| formula | space group | system | method | result |
|---|---|---|---|---|
| CrN (chromium nitride) | I4/mmm | sulfur on the nitrogen site (S$_\text{N}$), 1/16 substitution | r2SCAN+rVV10 | density of states within about 0.4 eV of the Fermi energy 0.149 states/eV per atom; spin polarisation of the electronic states near the Fermi level 6.63 %; net μ$_{spin}$ per cell 0.523 μ_B; largest single-site spin moment (m$_{max}$) 2.317 μ_B |
| Ti$_{3}$NbN$_{4}$ | Cmmm | - | WC | density of states within about 0.4 eV of the Fermi energy 0.441 states/eV per atom |
| ZrN | P-3m1 | O substituting for N, 1 in 18 | PBEsol | density of states within about 0.4 eV of the Fermi energy 0.395 states/eV per atom |
| In$_{5}$GaAs$_{6}$ | Amm2 | - | revPBE | density of states within about 0.4 eV of the Fermi energy 0.304 states/eV per atom |